First-principles data

According to SevenNet-0 (machine-learned potential), the neutral V(Si) defect (site 7 of 7) in Si7Ge6Sn (#8) (42-atom host supercell, chemical potentials taken from the elemental phases) (remark: doubtful: a label or description may not fit the structure that was computed) has a formation energy of 0.33 eV.
According to DFT (r2SCAN), the Ge(Ga) defect (next to 1 N and 3 P) in Ga4Al2P5N (#5) (doped with 8.33% germanium) has a lattice constant a of 5.322 Å, a unit-cell parameter b of 15.70 Å, a lattice parameter c of 5.309 Å, an average distance from the impurity site to the 4 nearest atoms of 2.289 Å and a change in average atomic volume of 0.457 %.
At the DFT (PBEsol) level, SnSi5 (#164) shows a density of states N(E) averaged over approximately EF ± 0.4 eV of 0.107 states/eV per atom.
According to PBE+D3, the Pb(Ag) defect in Li4AgF5 (#166) (1 in every 4 substituted) (remark: doubtful) has a net magnetic moment of the simulation cell (spin only) of 0.920 μ_B.
At the PET-OMAD-S (machine-learned potential) level, the As(Se) defect in PdSe2 (#61) (1 in every 16 substituted) (remark: doubtful: it includes the strain energy of another functional's geometry) shows a ΔE_sub of -0.18 eV.
According to DFT (PBE), Ge substituting for Si in MoSiAs (P4/nmm) (1 in 8) has a ΔE_sub of 0.60 eV.
According to SevenNet-l3i5 (machine-learned potential), the As(Si) defect in Li2Si (#166) (1 in every 8 substituted) has a ΔE_sub of -1.16 eV.
According to vdW-DF2, Ti2AlGaO6 (#146) has a magnetic moment of 0.20 μ_B/atom.
According to DFT (PBEsol), the neutral V(N) defect (site 3 of 3) in ordered Sc0.6In0.4N (#166) (supercell of 30 atoms) (remark: doubtful) has a net magnetic moment of the simulation cell (spin only) of 0.398 μ_B and a largest atomic spin magnetic moment of 0.055 μ_B.
At the HSE06@PBE level, a sheet of W2Te3S (Cm) (1 layer) shows a calculated direct gap Eg,dir of 1.503 eV.
According to DFT (r2SCAN), a (100) slab of Ba2PdO3 (#71) (t_film = 3.9 Å) has a surface energy of 0.75 J/m2.
At the DFT (r2SCAN) level, a (111) film of Cr (about 11 Å thick, with Co for the outermost Cr) (remark: doubtful) shows a magnetic moment of 0.42 μ_B/atom.
According to hybrid DFT (HSE06), Cd substituting for Mg (next to 3 S and 1 Se) in Mg2SSe (R3m) (1 in 14) has a calculated maximum gap around the Fermi energy of 3.591 eV and a calculated HOMO-LUMO gap of 3.591 eV.
Experiment gives In0.25Ga0.75Sb (alloy, F-43m) a band gap of 0.5 eV (polycrystal, 300 K, electrical and optical). At the DFT (r2SCAN) level, ordered In0.25Ga0.75Sb (#25) shows a calculated electronic band gap of 0.16 eV.
At the DFT (PBEsol) level, a (11-20) slab of SiC (#156) (t_film = 6.2 Å) shows an average distance from each atom to its closest neighbor of 1.714 Å, a film thickness measured between the outermost atomic centers of 4.745 Å and a shortest interatomic distance d_min of 1.354 Å.
According to DFT (PBEsol), the (100) surface of NaMgF3 (Pnma) (11.0 Å film) has an EA of 2.18 eV.
According to DFT (PBEsol), a neutral Al vacancy (next to 1 As and 3 Bi) in GaAl3As3Bi (R3m) (32-atom cell) has a largest atomic spin magnetic moment of 0.081 μ_B.
At the r²SCAN+D3(BJ) level, an ultrathin sheet of ordered MoS1.5Se0.5 (#11) (2-layer stack) shows an electron effective mass m* of 0.48 m_0.
At the rev-vdW-DF2 level, a (110) slab of Zn3SO2 (#36) (t_film = 15.3 Å) shows a VBM depth below vacuum of 6.53 eV.
At the DFT (r2SCAN) level, a (010) slab of ordered Hf0.5Ti0.5O2 (#18) (t_film = 10.1 Å) (remark: doubtful: it includes the strain energy of another functional's geometry) shows a surface energy of 1.42 J/m2.
According to PBE+D3(BJ), the neutral O(i) defect in Sb2Se3 (#62) (40-atom simulation cell, Sb-rich chemical potentials) has a formation energy of -0.01 eV.
According to PBE+D3(BJ), VSnSe4 (#12) has an enthalpy of formation of -0.44 eV per atom.
At the DFT (PBE) level, the Sr(Ba) defect in BaMn2Sb2 (#139) (1 in every 5 substituted) (remark: doubtful) shows a net magnetic moment of the simulation cell (spin only) of 0.000 μ_B.
At the DFT (PBE) level, a (010) slab of PdNiSi2 (#11) (t_film = 5.1 Å) shows a workfunction of 4.47 eV.
According to PET-OMat-S (machine-learned potential), a (110) slab of VCoSi (#216) (t_film = 11.5 Å) has a surface energy of 2.51 J/m2.
At the HSE06@PBE level, an ultrathin sheet of HfPtS4 (#10) (layer number N = 1) (remark: doubtful: the cell's symmetry or starting geometry may have kept it from a lower structure) shows a calculated electronic band gap of 1.53 eV.
According to DFT (PBE), Au5CuSn6 (P-3m1) has an enthalpy of formation of -0.17 eV per atom.
At the DFT (PBEsol) level, CuSe2 (#205) shows a density of states N(E) averaged over approximately EF ± 0.4 eV of 0.569 states/eV per atom.
According to DFT (r2SCAN), the neutral H(i) defect in Nb2Cr2CN (#11) (supercell of 24 atoms) has a density of states N(E) averaged over approximately EF ± 0.4 eV of 0.403 states/eV per atom.
According to DFT (r2SCAN), Pt2S2SeTe (#6) (remark: doubtful: the k-mesh, or the interpolation on it, may be too coarse) has a density of states N(E) averaged over approximately EF ± 0.4 eV of 0.227 states/eV per atom.
According to PBE+D3(BJ), ordered SnS0.75Se1.25 (#6) has an enthalpy of formation of -0.44 eV per atom.
At the PET-OMat-S (machine-learned potential) level, GaAlN2 (R3m) shows an atomic volume of 11.2 Å³ per atom.